We ran r2SCAN on the neutral palladium vacancy (12-fold site) in La2Pd5Si2 (No. 123) (36 atoms per supercell) and found that its D(E) averaged from about 0.4 eV below to about 0.4 eV above EF is 0.443 states/eV per atom.
When a neutral C interstitial in NaBa3Ru2O9 (P-3m1) (30-atom cell, from the pure elements) is calculated with PBEsol, the formation enthalpy is 1.37 eV.
We ran HSE06 on the (001) surface plane of VW2Si6 (No. 21) (19.3 Å slab) and found that its work function φ is 4.32 eV.
When sulfur replacing oxygen (site 7 of 7) in La2Zr2GeO9 (No. 12) (substituted fraction x = 1/18) is calculated with r2SCAN, the energy of substitution is 3.13 eV.
We ran PBEsol on Ti4NbN4 (No. 87) and found that its D(E) averaged from about 0.2 eV below to about 0.2 eV above EF is 0.487 states/eV per atom, its arithmetic mean of the Voigt and Reuss shear moduli is 153.7 GPa, its isotropic Young's modulus in the Voigt–Reuss–Hill (VRH) scheme is 386.3 GPa, its elastic stiffness constant C11 is 513.2 GPa, its elastic stiffness constant C12 is 145.2 GPa and its elastic stiffness constant C13 is 150.2 GPa.
We ran HLE16 on a (111) film of Mg8SiSn3 (about 12 Å thick, with Hg for the outermost Mg) (remark: doubtful) and found that its work function φ is 4.87 eV.
When the (11-20) surface plane of Co2AgAl (No. 156) (5.4 Å slab) is calculated with r2SCAN, the work function φ is 4.19 eV.
We ran PBEsol+DMFT on Co2PtNiAl4 (No. 166) and found that its largest paramagnetic-state d-shell local moment at long times is 0.417 μB and its largest instantaneous d-shell magnetic moment is 1.362 μB.
We ran HSE06 on the (100) surface plane of MgCd2SSe2 (No. 71) (7.8 Å slab) and found that its valence band maximum below the vacuum level is 5.73 eV.
When the (100) surface plane of NiAu5 (No. 12) (4.4 Å slab) is calculated with r2SCAN (remark: doubtful: the cell's symmetry or starting geometry may have kept it from a lower structure), the D(E) averaged from about 0.2 eV below to about 0.2 eV above EF is 0.722 states/eV per atom.
We ran PBEsol on arsenic replacing sulfur (site 2 of 3) in BeZn5S3Se3 (No. 8) (substituted fraction x = 1/9) (remark: doubtful: it relaxed to a cell whose proportions differ from the given one's by over 8%) and found that its energy of substitution is 2.47 eV.
We ran r2SCAN on arsenic replacing sulfur in Mg2CuGaS4 (No. 121) (substituted fraction x = 1/16) and found that its calculated largest eigenvalue gap in the neighborhood of the Fermi level is 1.554 eV and its calculated HOMO-LUMO gap is 0.000 eV.
We ran HSE06 on the (010) surface plane of NaAgF2 (No. 166) (9.8 Å slab) and found that its valence band maximum below the vacuum level is 6.50 eV.
When Ni substituting for Fe in TiFePt2 (P4/mmm) (1 in 8) is calculated with PBEsol (remark: doubtful), the energy of substitution is -0.21 eV.
When HfRhNi2 (No. 123) is calculated with PBEsol, the D(E) averaged from about 0.4 eV below to about 0.4 eV above EF is 0.860 states/eV per atom, the spin polarization P close to the Fermi level is -5.62 % and the largest atomic spin magnetic moment is 0.074 μB.
When manganese replacing hafnium in hexagonal hafnium diboride (substituted fraction x = 1/8) is calculated with HSE06, the D(E) averaged from about 0.4 eV below to about 0.4 eV above EF is 0.089 states/eV per atom, the total spin magnetic moment of the cell is 3.551 μB and the largest atomic spin magnetic moment is 3.992 μB.
When YScIr (P-62m) is calculated with r2SCAN, the calculated band gap is 0.00 eV.
When SrScPt2Ga2 (No. 164) is calculated with PBEsol, the D(E) averaged from about 0.2 eV below to about 0.2 eV above EF is 0.571 states/eV per atom, the arithmetic mean of the Voigt and Reuss shear moduli is 30.98 GPa, the isotropic Young's modulus in the Voigt–Reuss–Hill (VRH) scheme is 83.05 GPa, the elastic stiffness constant C11 is 174.4 GPa, the elastic stiffness constant C12 is 99.60 GPa and the elastic stiffness constant C13 is 47.03 GPa.
We ran LDA on MnCo2Ge (Fm-3m) and found that its D(E) averaged from about 0.4 eV below to about 0.4 eV above EF is 0.503 states/eV per atom, its spin polarization P close to the Fermi level is 30.55 % and its largest atomic spin magnetic moment is 2.859 μB. When it is measured, the ordered moment is 3.61 μB (for Mn, spin moment, neutron scattering).
When ordered Ga0.125Al0.875As (No. 25) is calculated with r2SCAN, the directionally averaged hole effective mass (harmonic mean) is 0.247 mₑ.
We ran r2SCAN on the (010) surface plane of MgIn3Sn2 (No. 65) (7.1 Å slab) (remark: doubtful) and found that its D(E) averaged from about 0.2 eV below to about 0.2 eV above EF is 0.520 states/eV per atom.
We ran HSE06 on the (110) surface of Pd2In (C2/m) (11.1 Å film) and found that its D(E) averaged from about 0.2 eV below to about 0.2 eV above EF is 0.283 states/eV per atom.
We ran HSEsol+SOC on a thin (001)-oriented layer of Y2PtSi (roughly 7 angstroms thick, using the ordered phase's crystallographic axes, outermost yttrium atoms replaced by scandium) and found that its work function φ is 3.23 eV.
We ran r2SCAN on nickel replacing vanadium in spinel Mg2VO4 (substituted fraction x = 1/4) and found that its D(E) averaged from about 0.4 eV below to about 0.4 eV above EF is 0.258 states/eV per atom, its spin polarization P close to the Fermi level is 14.70 %, its total spin magnetic moment of the cell is 4.429 μB and its largest atomic spin magnetic moment is 1.905 μB.
We ran PBEsol on aluminum replacing tin (6-fold site) in CuCo2Sn2 (No. 51) (doped with 25% aluminum) and found that its D(E) averaged from about 0.4 eV below to about 0.4 eV above EF is 0.752 states/eV per atom, its spin polarization P close to the Fermi level is -11.60 %, its total spin magnetic moment of the cell is 1.208 μB and its largest atomic spin magnetic moment is 0.398 μB.
When the (110) surface of rock-salt AgBr (Fm-3m) (14.0 Å film) is calculated with PBEsol, the E_surf is 0.35 J/m².
We ran r2SCAN on the (001) surface plane of TaAsTe (No. 71) (6.4 Å slab) and found that its E_surf is 1.09 J/m².
We ran SCAN+rVV10 on Mg7CoGe6O21 (No. 1) (well-separated dopants) and found that its calculated largest eigenvalue gap in the neighborhood of the Fermi level is 1.611 eV and its calculated HOMO-LUMO gap is 0.582 eV.
We ran PET-OMAD-S+D3(BJ) (machine-learned potential) on ordered In0.2Al0.8P0.8As0.2 (No. 160) and found that its incompressibility is 80 GPa.
When ordered Zn0.5Cd0.5Se2 (No. 14) is calculated with LDA, the directionally averaged hole effective mass (harmonic mean) is 0.339 mₑ and the formation energy referenced to the Pa-3 phases of CdSe2 and ZnSe2 is 2.173 meV atom⁻¹.
When the (111) surface plane of Ir3Rh (No. 221) (8.8 Å slab) is calculated with HSE06 (remark: doubtful: it includes the strain energy of another functional's geometry), the E_surf is 2.62 J/m².
When a neutral S interstitial in KIrS2 (R-3m) (28-atom cell, from the pure elements) is calculated with TPSS (remark: doubtful: it includes the strain energy of another functional's geometry), the formation enthalpy is 2.09 eV.